DFT results

Compound	Symmetry	System	expt.	Theory	Remark	Result
Cu3Co2AlO6	P-3m1	-	-	r²SCAN+U	without LO-TO splitting	ω_max(Γ) 809 cm-1
Rb2SnTe4	#62	-	-	r²SCAN+rVV10	-	magnetic moment 0.00 μB per atom
Fe4MnSc	#216	-	-	r²SCAN	-	largest local moment 3.84 Bohr magnetons; net magnetization 1.80 T; absolute DOS spin polarization at E_F 74 %; energetic preference for ferromagnetism over the lowest-lying alternative ordering 44 meV per magnetic atom
B32Lu7OsRe2ThV5	#6	-	-	HSE06	-	calculated density 9.12 g/cm^3; ΔE vs. competing phases 6 meV per atom
HfNb3O6	#148	-	-	r²SCAN, at 300 K with vibrations	-	vibrationally corrected r²SCAN volume at 300 K 14.05 Å³ per atom
PtS4Sn	#166	-	-	r²SCAN+rVV10	-	bulk elastic modulus 44 GPa
Ge2Te3(01-18) surface	#166	-	-	r²SCAN	-	surface energy 0.17 J m⁻²
NaCuPdO2	Pnma	temperature: 300	-	Boltzmann equation in PET-MAD, on a structure that the potential relaxed and DFT didn't	-	off-diagonal share of the lattice thermal conductivity at 300 K in an MLIP-based BTE calculation 3.00 %; four-phonon scattering fraction for heat-carrying phonons at 300 K (BTE, MLIP) 14.0 %; mean free path above which phonons carry half of the heat at 300 K (Boltzmann transport, machine-learned potential) 16.7 nm; BTE-calculated a-axis lattice thermal conductivity κ_L at T = 300 K using a machine learning potential (MLP) 4.76 W m-1 K-1; lattice thermal conductivity along the b axis at 300 K from the Boltzmann transport equation with a machine-learning potential 14.63 W m-1 K-1; lattice contribution to the c-axis thermal conductivity at 300 K from Boltzmann transport theory with a machine learning potential (MLP) 2.26 W m-1 K-1
wurtzite magnesium sulfide	-	-	MgS (Fm-3m): density 2.66 g/cm³ (calculated from X-ray cell)	HSEsol	-	calculated smallest direct band-gap energy E_g,dir 4.43 eV; calculated density 2.10 g/cm^3; ΔE vs. competing phases 54 meV per atom
CsGa3Se5	#14	-	-	r²SCAN+rVV10	-	average volume per atom 29.4 Å³ per atom
HfO6Pt2	#58	-	-	r²SCAN	-	magnetic moment 0.00 μB per atom
zinc iodate	#4	-	-	r²SCAN+rVV10	-	magnetic moment 0.00 μB per atom
palladium dioxide	#164	carriers: holes	-	PBEsol, with HSE06's band energies	-	acoustic scattering fraction of the p-type resistivity ρ_ac/ρ (nearest 5%) 35 %; m*_DOS,h (HSE06 bands) 9.77 m_e
Al2Ga3La3O14Sn(20-21) surface	#150	-	-	r²SCAN	-	surface energy 1.32 J m⁻²
AuCd2Hg	#139	-	-	r²SCAN	-	calculated density 12.47 g/cm^3; ΔE vs. competing phases 76 meV per atom; crystal binding energy relative to isolated atoms 1.58 eV per atom; N(E_F) 0.28 per eV per atom
Ca2RuC18H18Br6	P-3	-	-	r²SCAN+rVV10	-	calculated band gap 1.08 eV
Ta2Mo3	I4/mmm	-	-	r²SCAN	-	formation energy -0.20 eV per atom
MgN4ScZr2	#119	-	-	r²SCAN	-	reflectance difference between polarizations at 633 nm 11 points
B3 silver chloride	-	NSP calculation	AgCl (Fm-3m): band gap 3.2 eV (indirect)	r²SCAN	-	calculated band gap 1.65 eV
Ba11Cd6Sb12	#12	-	-	r²SCAN+rVV10	-	bulk elastic modulus 35 GPa
GeNiO3	#12	temperature: 300	-	Boltzmann equation in PET-OMat, on a structure that the potential relaxed and DFT didn't	-	off-diagonal share of the lattice thermal conductivity at 300 K in an MLIP-based BTE calculation 1.21 %; four-phonon scattering fraction for heat-carrying phonons at 300 K (BTE, MLIP) 4.8 %; mean free path above which phonons carry half of the heat at 300 K (Boltzmann transport, machine-learned potential) 66.9 nm; BTE-calculated a-axis lattice thermal conductivity κ_L at T = 300 K using a machine learning potential (MLP) 9.62 W m-1 K-1; lattice thermal conductivity along the b axis at 300 K from the Boltzmann transport equation with a machine-learning potential 26.29 W m-1 K-1; lattice contribution to the c-axis thermal conductivity at 300 K from Boltzmann transport theory with a machine learning potential (MLP) 17.86 W m-1 K-1
TiMo2Te6	C2/m	-	-	r²SCAN+rVV10	-	magnetic moment 0.00 μB per atom
CoGa3Na4O8	#166	-	-	r²SCAN+rVV10	-	shear modulus μ 94 GPa; E 232 GPa
BO3PSr3	#194	-	-	r²SCAN	-	bulk elastic modulus 61 GPa